(010)-oriented V5Ni surface [Cmmm], 12.0 Å slab by HSE06 → computed energy gap 0.00 eV